Calculations on Zn₂SnO₄ (P₄₁₂₂) doped with 1.5×10^21 cm^-3 Ta on Zn sites (6.25% substitution) (neutral dopants periodically arranged on sites of symmetry 1 with 6-fold oxygen coordination, undoped lattice constants from r2SCAN, SOC omitted) with LAK on r²SCAN geometries (remark: not checked against measurements; its carriers are neither clearly free nor bound) yield a shift on doping of the fourth-lowest level into which the valence band edge splits (majority spin) of -0.007 eV and a spectral weight of the fourth-lowest level into which the valence band edge splits (majority spin) of 36 %.

With TASK on r²SCAN geometries, we obtain for R3m InGaZnO₄ with 25% of the Zn atoms replaced by Ti (3.1×10²¹ cm⁻³) (non-SOC calculation, crystal with distinct Ga and Zn layers, ordered array of charge-neutral dopants, local symmetry Cs, undoped lattice constants from r2SCAN) (remark: not checked against measurements; another form is close in energy, and other methods may prefer it; dopant states pin the Fermi level, so the carrier count is an estimate; the valence band edge is ill-defined) a shift on doping of the fourth-lowest level into which the valence band edge splits (majority spin) of 5.621 eV, a spectral weight of the fourth-lowest level into which the valence band edge splits (majority spin) of 10 %, a shift on doping of the fifth-lowest level into which the valence band edge splits (majority spin) of 5.664 eV and a spectral weight of the fifth-lowest level into which the valence band edge splits (majority spin) of 10 %.